At the GGA-PBEsol level, purple plague (AuAl₂) (at p = 3 GPa) shows an electronic DOS in a window of about ±0.2 eV centered on the Fermi energy of 0.297 states/eV per atom, an avg. Fermi velocity vF of 10.96 10⁵ m/s and a melting temperature of 1208 K. Measurements on AuAl2 (CaF2 type, Fm-3m) at ambient pressure find a melting point of 1060 °C. At the HSE03 level, ZrSi₂C₃ in P6₃mc, no. 186 shows a calculated band-gap energy of 1.15 eV. According to revPBE, AlZr₂Ti in R3̄m, no. 166 has a magnetic moment of 0.00 Bohr magnetons per atom. At the GGA-PBEsol level, AlScN₂ in P3m1, no. 156 shows a bulk modulus B of 163 GPa. At the MACE-MPA-0 (machine-learned potential) level, MnPbTe₂ in C2/m, no. 12 shows a V/N of 29.8 Å³ per atom. At the GGA-PBEsol level, Cu₂SSe in P3m1, no. 156 (-2.25% biaxial strain parallel to (0001)) shows a lattice strain Δd/d0 of the (0001) planes of 1.564 %. At the LDA level, Tl₉ScLa₂ in P3̄m1, no. 164 shows an electronic DOS in a window of about ±0.4 eV centered on the Fermi energy of 0.534 states/eV per atom. According to PBE+U, Ga₂Pd₃Gd in P6/mmm, no. 191 has a V/N of 18.4 Å³ per atom. According to optB88-vdW, GaSb₄As₅ in Cm, no. 8 (remark: doubtful) has an effective mass of electrons of 0.32 mₑ. According to PBE+U, Mn₂Li₂Ge₂O₇ in Ama2, no. 40 has a formation enthalpy of -2.13 eV/atom. At the r²SCAN level, CuAu-ordered GaInSb₂ shows a formation enthalpy of -0.22 eV/atom. According to PET-OMat-S (machine-learned potential), ZnScSi in P6̄m2, no. 187 has a C44 of 69.95 GPa, a highest phonon frequency at q = 0 for the cell used in the calculation of 360.2 1/cm, a Poisson's ratio (Hill) of 0.252, a longitudinal sound velocity vl (polycrystalline) of 5.470 km s⁻¹, a vt (polycrystal) of 3.149 km s⁻¹ and a θD from the mean sound velocity of 405.3 K. At the GGA-PBEsol level, In₂Co₂AuNi in P3m1, no. 156 shows a calculated band-gap energy of 0.00 eV. At the r²SCAN level, a 2D sheet of WNbS₂Te₂ (under an in-plane biaxial strain of +1%) shows an electronic DOS in a window of about ±0.2 eV centered on the Fermi energy of 0.532 states/eV per atom. According to PET-OMAD-S (machine-learned potential), Heusler SnFe₂Ti in Fm3̄m, no. 225 (-1% biaxial strain parallel to (001)) has a strain energy per atom of 2.966 meV per atom and an average of the two in-plane principal stresses (tension taken as positive) of -3.592 GPa. At the r²SCAN level, chromium(II) fluoride in P2₁/c, no. 14 (+1.5% [100] uniaxial strain) shows a magnetic moment of 1.33 Bohr magnetons per atom.